Computed values

Q: What does SevenNet-0 (machine-learned potential) give for AgAuPdSn in P3m1?
A: The incompressibility is 99 GPa.

Q: What does SevenNet-l3i5 (machine-learned potential) give for Sc3SiC in Pm-3m?
A: The incompressibility is 113 GPa.

Task: estimate the BEEF-vdW result for BaSrZnSeO6 in F-43m.
Answer: incompressibility 114 GPa

Task: estimate the PET-MAD-S 1.6 (machine-learned potential) result for Sc3Sn in Pm-3m.
Answer: incompressibility 66 GPa

Task: estimate the PET-MAD-S 1.6 (machine-learned potential) result for Sr4Ca6PdIr3 in P1.
Answer: incompressibility 32 GPa

Task: estimate the PET-MAD-S 1.6 (machine-learned potential) result for Ca6Cu2Au in P-31m.
Answer: incompressibility 31 GPa

Q: What does r2SCAN give for Hf3ZrO8 in I-42m?
A: The incompressibility is 202 GPa.

Q: What does PET-MAD-S 1.6 (machine-learned potential) give for Ta2V3Re6Si in Amm2?
A: The incompressibility is 227 GPa.